DFT results

formula & symmetry & theory & result \\
\hline
Hf$_2$N$_2$Se & P$\bar{3}$m1, No. 164 & r2SCAN & distance to the convex hull 14 meV per atom; energy of cohesion 6.85 eV/atom; D$_{calc}$ 10.29 g/cm^3; heat of formation with spin-orbit effects included -1.875 eV/atom \\
Y$_4$C & P$\bar{3}$m1, No. 164 & r2SCAN & formation energy from the elements -0.17 eV/atom \\
Ga$_3$IrHf$_2$ & Cm, No. 8 & r2SCAN & shear modulus G 59.8 GPa; elastic modulus (E) 158 GPa; transverse contraction ratio 0.32; D$_{calc}$ 12.4 g/cm^3; bulk modulus of elasticity 148 GPa; universal anisotropy index A^U 0.31 \\
Hf4CuAu & P4/mmm & r2SCAN & colour parameter L* 77; redness (a*) 0.00; CIELAB b* -1; CIELAB chroma C* 1 \\
YLaBa$_2$Se$_4$ & P2/m, No. 10 & r²SCAN+rVV10 & 400–700 nm absorption cross section per volume of a sphere in water in the small-particle limit 7.4 μm²/μm³; 700–1350 nm absorption cross section per volume of a sphere in water in the small-particle limit 33 μm²/μm³ \\
Ti$_6$GeTe$_2$ & P$\bar{6}$2m, No. 189 & r2SCAN & interband contribution to ε$_2$ at 0.5 eV 63; interband contribution to ε$_2$ at 0.75 eV 39; interband contribution to ε$_2$ at 1 eV 37; interband contribution to ε$_2$ at 1.25 eV 38; interband contribution to ε$_2$ at 1.5 eV 35; interband contribution to ε$_2$ at 2 eV 22 \\
NaTi$_2$O$_6$As & C2/c, No. 15 & r2SCAN & absolute value of the nuclear quadrupole coupling constant of titanium 16.6 MHz; highest ν$_{NQR}$(Ti) 3.23 MHz; main component V$_{zz}$ of the EFG tensor at As -25.7 ×10²¹ V/m²; quadrupole asymmetry parameter for arsenic 0.45; absolute value of the nuclear quadrupole coupling constant of arsenic 193 MHz; highest ν$_{NQR}$(As) 99.7 MHz \\
AlInIr$_2$ & P4/mmm, No. 123 & r2SCAN & dip position in the reflection spectrum 440 nm; reflectivity at the dip 40 % \\